DFT results

- Rh-Co compound RhCo3 (space group Pm-3m, No. 221): HISS density of states within about 0.4 eV of the Fermi energy 0.401 states/eV per atom, spin polarization near E_F -43.81 %, largest local spin magnetic moment μ_spin 2.096 μB
- Ir-Ni-Cu-Ga compound IrNiCuGa3 (space group P4mm, No. 99): GGA-PBEsol density of states within about 0.4 eV of the Fermi energy 0.320 states/eV per atom
- iron cobalt nickel boride Fe3Co4NiB4 (space group Cmm2, No. 35), neutral nickel-on-cobalt antisite (Ni_Co) (next to 4 B, 3 Co, 5 Fe and 3 Ni), calculated in a cell of 36 atoms: r²SCAN+rVV10 density of states within about 0.4 eV of the Fermi energy 0.547 states/eV per atom, spin polarization near E_F -53.22 %, net spin magnetic moment per cell 37.2 μB, largest local spin magnetic moment μ_spin 2.577 μB
- Au3Al2 (space group R-3m), neutral Au interstitial, 35-atom cell: r²SCAN+SOC density of states within about 0.4 eV of the Fermi energy 0.303 states/eV per atom
- Pt-Au-Zn compound PtAu2Zn (space group P4mm, No. 99), mercury substitutional on zinc (Hg_Zn), substituted fraction x = 1/8: r²SCAN+SOC density of states within about 0.4 eV of the Fermi energy 0.304 states/eV per atom
- LaAg2Al3 (space group P6/mmm), Zr substituting for La, 1 in 9: r²SCAN+SOC density of states within about 0.4 eV of the Fermi energy 0.285 states/eV per atom
- rocksalt TaC, copper substitutional on tantalum (Cu_Ta), substituted fraction x = 1/16: r²SCAN+SOC density of states within about 0.4 eV of the Fermi energy 0.317 states/eV per atom
- titanium molybdenum silicide Ti5MoSi2 (space group P-4m2, No. 115): r²SCAN density of states within about 0.4 eV of the Fermi energy 1.241 states/eV per atom
- CrB-type MnB, copper substitutional on manganese (Cu_Mn), substituted fraction x = 1/12: GGA-PBEsol density of states within about 0.4 eV of the Fermi energy 0.641 states/eV per atom, spin polarization near E_F 16.95 %, net spin magnetic moment per cell 16.73 μB, largest local spin magnetic moment μ_spin 1.744 μB
- titanium tantalum carbide TiTaC2 (space group I41/amd, No. 141), oxygen substitutional on carbon (O_C), substituted fraction x = 1/16: HSEsol density of states within about 0.4 eV of the Fermi energy 0.214 states/eV per atom
- La2Ru2Ir2AsP3 (space group C2): HISS density of states within about 0.4 eV of the Fermi energy 0.296 states/eV per atom, mixing energy relative to LaRuIrAs2 and LaRuIrP2 in the I-4m2 structure -1.845 meV/atom
- Mn-Pd-Au compound Mn2Pd3Au6 (space group C2/m, No. 12): OFR2 density of states within about 0.4 eV of the Fermi energy 0.370 states/eV per atom, spin polarization near E_F -22.36 %, largest local spin magnetic moment μ_spin 4.033 μB
- Zr4AlC3 (space group P63/mmc), neutral C vacancy (site 1 of 2), 48-atom cell: v2-sregTM density of states within about 0.4 eV of the Fermi energy 0.311 states/eV per atom
- Mo-Rh-Ni compound Mo2RhNi (space group Pmmm, No. 47): HSE12 density of states within about 0.4 eV of the Fermi energy 0.463 states/eV per atom
- magnesium titanium iridium boride Mg2TiIr5B2 (space group P4/mbm, No. 127), tantalum substitutional on titanium (Ta_Ti), substituted fraction x = 1/4: GGA-PBEsol density of states within about 0.4 eV of the Fermi energy 0.207 states/eV per atom
- Y-Cu-Ga compound YCu4Ga8 (space group C2/m, No. 12), neutral gallium monovacancy (V_Ga) (site 3 of 4), calculated in a cell of 26 atoms: r²SCAN+rVV10 density of states within about 0.4 eV of the Fermi energy 0.275 states/eV per atom
- calcium gold aluminum silicide Ca2Au3Al4Si2 (space group Cmmm, No. 65): MS0 density of states within about 0.4 eV of the Fermi energy 0.303 states/eV per atom
- Sr-Sc-In compound Sr3ScIn12 (space group P4/mmm, No. 123), neutral strontium monovacancy (V_Sr) (site 2 of 2), calculated in a cell of 32 atoms: r²SCAN+D3(BJ)-ATM density of states within about 0.4 eV of the Fermi energy 0.484 states/eV per atom
- Ti5CN4 (space group I4/mmm, No. 139), neutral nitrogen monovacancy (V_N) (site 2 of 2), calculated in a cell of 50 atoms: HISS density of states within about 0.4 eV of the Fermi energy 0.297 states/eV per atom
- Ca-Au-Zn-In compound Ca3Au4Zn2In2 (space group P-3m1, No. 164), neutral indium-on-gold antisite (In_Au) (8-fold site), calculated in a cell of 33 atoms: GGA-PBEsol density of states within about 0.4 eV of the Fermi energy 0.475 states/eV per atom
- Ag3In4Sn (space group P3m1): BLYP (remark: doubtful) density of states within about 0.4 eV of the Fermi energy 0.370 states/eV per atom
- BaSr3Pd (space group Pm-3m): r²SCAN+SOC density of states within about 0.4 eV of the Fermi energy 0.833 states/eV per atom
- titanium gallium nitride Ti10Ga6N (space group P-31m, No. 162), manganese substitutional on titanium (Mn_Ti) (site 1 of 3), substituted fraction x = 1/20: r²SCAN density of states within about 0.4 eV of the Fermi energy 0.804 states/eV per atom
- Co-Ni-Cu compound CoNiCu2 (space group P-6m2, No. 187), zinc substitutional on copper (Zn_Cu) (next to 6 Cu and 6 Ni), dopant: Zn, 25%: rVV10 density of states within about 0.4 eV of the Fermi energy 0.894 states/eV per atom, spin polarization near E_F -35.80 %, net spin magnetic moment per cell 2.987 μB, largest local spin magnetic moment μ_spin 1.573 μB
- Pt5Ag7 (space group Pm), neutral O interstitial, 36-atom cell: TM density of states within about 0.4 eV of the Fermi energy 0.497 states/eV per atom
- PdAuO2 (space group P63/mmc), In substituting for Au, 1 in 8: HISS (remark: doubtful: the cell isn't fully relaxed) density of states within about 0.4 eV of the Fermi energy 0.354 states/eV per atom
- Ni-Cu compound Ni5Cu7 (space group P3m1, No. 156), palladium substitutional on copper (Pd_Cu) (site 1 of 7), dopant: Pd, 4.76%: r²SCAN density of states within about 0.4 eV of the Fermi energy 0.730 states/eV per atom, spin polarization near E_F -54.52 %, net spin magnetic moment per cell 8.876 μB, largest local spin magnetic moment μ_spin 0.702 μB
- NbRh3 (space group Pm-3m): optPBE-vdW (remark: doubtful: the average over energy may be far from the value at the Fermi level itself, and can even change the other way) density of states within about 0.4 eV of the Fermi energy 0.637 states/eV per atom
- titanium nickel telluride TiNi2Te3 (space group P21/m, No. 11), hafnium substitutional on titanium (Hf_Ti), substituted fraction x = 1/4: r²SCAN+rVV10+SOC density of states within about 0.4 eV of the Fermi energy 0.755 states/eV per atom
- Hf4NbS10 (space group C2/m), Cl substituting for S (site 3 of 5), 1 in 30: r²SCAN+D3(BJ)-ATM (remark: doubtful: the average over energy may be far from the value at the Fermi level itself, and can even change the other way) density of states within about 0.4 eV of the Fermi energy 0.205 states/eV per atom
- Ta4TiC5 (space group R-3m), B substituting for C (site 2 of 3), 1 in 20: r²SCAN density of states within about 0.4 eV of the Fermi energy 0.295 states/eV per atom
- barium nickel silicide BaNi2Si (space group P63/mmc, No. 194), neutral nickel monovacancy (V_Ni), calculated in a cell of 32 atoms: TM density of states within about 0.4 eV of the Fermi energy 0.713 states/eV per atom